Cs2NaInSb2 (Ibam)
functional: r2SCAN+rVV10
calculated band gap E$_g$: 1.02 eV

Ag$_3$Zn$_5$Al$_3$ (P3m1, #156)
functional: r²SCAN
ρ$_{ph}$(300 K) along the best-conducting direction (r2SCAN): 8.74 uOhm cm
resistivity ratio of the least conductive to the most conductive direction at the r2SCAN level: 1.23
r2SCAN electron-phonon resistivity at 77 K in the Ziman approximation: 1.64 uOhm cm
r2SCAN phonon-limited TCR at room temperature: 0.364 % per K
Drude relaxation time at room temperature (r2SCAN): 10.1 fs
intraband plasma energy at the r2SCAN level: 6.97 eV

Zn$_4$Ge$_3$Se$_{10}$ (I-42d, #122)
functional: r2SCAN+rVV10
Young's modulus: 59 GPa

Ag$_2$InBSe$_4$ (I-4, #82)
functional: r²SCAN
ΔH$_f$: -0.33 eV per atom

GdNiO$_3$ (Pnma, #62)
functional: r2SCAN+U
mass density: 8.08 g cm⁻³
E$_{compound}$ − E$_{competing}$ phases: -23 meV atom⁻¹

La$_2$HgThO$_6$ (R-3m, #166)
functional: r²SCAN
total magnetic moment per atom: 0.00 μ_B/atom

rutile HfO$_2$
functional: an optimally tuned hybrid (PBE-based, with a spin-orbit correction)
calculated smallest vertical gap minus fundamental gap at the optimally tuned hybrid level: 0.00 eV

Ge$_3$P$_5$ (C2/m, #12)
functional: HSE06
calculated band gap E$_g$: 1.52 eV

LiZn$_2$GeO$_4$ (I-42m, #121)
functional: anisotropic Eliashberg theory in PBEsol
T$_c$ obtained by solving the anisotropic Eliashberg equations: 9.5 K

Pr$_2$O$_2$S (P-3m1, #164), temperature: 300
functional: Boltzmann equation in the hybrid HSE06
average lattice thermal conductivity at room temperature from the Boltzmann transport equation (HSE06): 13.11 W/(m K)
κ$_L$ along the lowest-κ direction at room temperature (HSE06, BTE): 9.78 W/(m K)
lattice thermal conductivity anisotropy ratio κ$_{max}$/κ$_{min}$ at room temperature (BTE, HSE06): 1.51
mean relative phonon linewidth at room temperature (BTE, HSE06): 1.30 %
off-diagonal share of the lattice thermal conductivity at room temperature in an HSE06 BTE calculation: 1.00 %

Cd$_2$Al$_2$Te$_5$ (C2, #5), (102) face
functional: r2SCAN+rVV10
surface formation energy: 0.46 J/m2

Ga$_5$As$_5$H$_5$IBr$_4$ (Cm, #8), gap: HSE06, wavelength: 589, thickness: 500
functional: r2SCAN with spin-orbit coupling, by independent particles and with the shift to HSE06's gap, at long wavelengths
index of refraction n(λ → ∞) at the independent-particle level with spin-orbit effects: 2.39
long-wavelength birefringence in the independent-particle approximation with spin-orbit coupling: 0.250

Y$_2$SnS$_4$ (R-3m, #166)
functional: r²SCAN
calculated band gap E$_g$: 1.71 eV

TlBaLaSi3O9 (P-1)
functional: r²SCAN
total magnetic moment per atom: 0.00 μ_B/atom

HfTaMo$_2$ (Fm-3m, #225)
functional: r²SCAN
ΔH$_f$: -0.07 eV per atom

Sc$_2$GaGeO$_2$ (P-4m2, #115), spin-orbit: if heavy
functional: r²SCAN
r2SCAN electron-phonon resistivity at room temperature in the lowest-resistivity direction, including any SOC correction: 16.57 uOhm cm
ρ$_{max}$/ρ$_{min}$ over directions (r2SCAN, SOC-corrected where applicable): 29.14
Ziman resistivity ρ$_e$-ph at T = 77 K (r²SCAN plus SOC correction, if any): 4.21 uOhm cm
temperature coefficient of the phonon-limited resistivity at room temperature (r2SCAN, with any spin-orbit correction): 0.362 % per K
Drude relaxation time at room temperature (r2SCAN, with any spin-orbit correction): 5.4 fs
plasma energy ħω_p calculated with r2SCAN, including any SOC shift: 6.08 eV